(110) monoclinic intermetallic TiV<sub>5</sub> surface (space group C2/m), film thickness 10.9 Å | DFT-PBEsol | γ<sub>surf</sub>: 2.7 J m⁻²
(010) monoclinic InAlPAs surface (space group Cm), film thickness 10.2 Å | hybrid DFT (HSE06) | γ<sub>surf</sub>: 0.7 J m⁻²
(11-20) hexagonal LuTeH surface (space group P-6m2), film thickness 3.9 Å | r2SCAN+D3(BJ)-ATM+SOC | γ<sub>surf</sub>: 0.6 J m⁻²
(110) tetragonal intermetallic TiRh<sub>5</sub>Ga<sub>4</sub> surface (space group P4/mmm), film thickness 6.2 Å | DFT-PBEsol | γ<sub>surf</sub>: 1.7 J m⁻²
Pb5Se4Te (space group Immm), (100) surface, 8.7 Å film | PET-OMat-S (machine-learned potential) | γ<sub>surf</sub>: 0.2 J m⁻²
(100) tetragonal intermetallic Ag<sub>2</sub>In<sub>3</sub> surface (space group P4/mbm), film thickness 11.2 Å | DFT (r2SCAN) | γ<sub>surf</sub>: 0.5 J m⁻²
(110) tetragonal intermetallic Pd<sub>5</sub>Au<sub>4</sub>Bi surface (space group P4/mmm), film thickness 7.1 Å | DFT-PBEsol (remark: doubtful: the cells may differ in a second way, such as a distortion that only some of them made, so their differences needn't come from the stated change) | γ<sub>surf</sub>: 1.1 J m⁻²
(100) monoclinic intermetallic Nb<sub>5</sub>V surface (space group C2/m), film thickness 14.5 Å | PET-MAD-S 1.6 (machine-learned potential) | γ<sub>surf</sub>: 2.4 J m⁻²
(110) tetragonal intermetallic TiW<sub>4</sub> surface (space group I4/m), film thickness 5.0 Å | DFT-PBEsol | γ<sub>surf</sub>: 4.1 J m⁻²
Hf2CN (space group P4/nmm), (110) surface, 4.6 Å film | DFT (r2SCAN) | γ<sub>surf</sub>: 1.9 J m⁻²
CaMgAuAl (space group C2/m), (001) surface, 7.6 Å film | DFT-PBEsol | γ<sub>surf</sub>: 1.0 J m⁻²
Pt4Pd4Zn (space group I4/mmm), (100) surface, 8.2 Å film | PET-OMat-S (machine-learned potential) | γ<sub>surf</sub>: 1.8 J m⁻²
hexagonal silver gold aluminum oxide (AgAuAl<sub>2</sub>O<sub>4</sub>) (space group P-6m2), (11-20) face, film thickness 4.3 Å | hybrid DFT (HSE06) | γ<sub>surf</sub>: 1.3 J m⁻²
(100) tetragonal In<sub>5</sub>AsSb<sub>4</sub> surface (space group I-4), film thickness 20.3 Å | DFT-PBEsol | γ<sub>surf</sub>: 0.6 J m⁻²
(001) orthorhombic intermetallic MnFe<sub>2</sub> surface (space group Fmmm), film thickness 11.9 Å | DFT-PBEsol | γ<sub>surf</sub>: 2.9 J m⁻²
K2BeO2 (space group P21/c), (010) surface, 11.5 Å film | DFT-PBEsol | γ<sub>surf</sub>: 0.4 J m⁻²
(110) Heusler MnFe<sub>2</sub>Al surface, film thickness 6.0 Å | DFT-PBEsol (remark: not the ground state) | γ<sub>surf</sub>: 2.9 J m⁻²
rhombohedral barium gold phosphide (Ba<sub>2</sub>AuP) (space group R3m), (11-20) face, film thickness 4.6 Å | DFT (LDA) (remark: doubtful: it includes the strain energy of another functional's geometry) | γ<sub>surf</sub>: 0.6 J m⁻²
(010) orthorhombic intermetallic TaRh<sub>6</sub>Pt<sub>5</sub> surface (space group Cmmm), film thickness 17.4 Å | DFT (LDA) (remark: doubtful: it includes the strain energy of another functional's geometry) | γ<sub>surf</sub>: 2.7 J m⁻²
(010) orthorhombic intermetallic ZrCuGa surface (space group Pnma), film thickness 6.2 Å | GAM (remark: doubtful: it includes the strain energy of another functional's geometry) | γ<sub>surf</sub>: 1.8 J m⁻²
(110) tetragonal intermetallic MgSc<sub>3</sub>Ni<sub>2</sub> surface (space group P4/mmm), film thickness 4.4 Å | hybrid DFT (HSE06) (remark: doubtful: it includes the strain energy of another functional's geometry) | γ<sub>surf</sub>: 1.1 J m⁻²
Zr4AuIn3 (space group P4/mmm), (110) surface, 11.0 Å film | DFT (r2SCAN) | γ<sub>surf</sub>: 1.4 J m⁻²
hexagonal sodium silver gold telluride (Na<sub>2</sub>AgAuTe<sub>2</sub>) (space group P-6m2), (11-20) face, film thickness 4.7 Å | DFT-PBEsol | γ<sub>surf</sub>: 0.4 J m⁻²
(101) tetragonal intermetallic Nb<sub>5</sub>AlSn<sub>2</sub> surface (space group I4/mcm), film thickness 11.6 Å | PET-OMat-S (machine-learned potential) | γ<sub>surf</sub>: 1.7 J m⁻²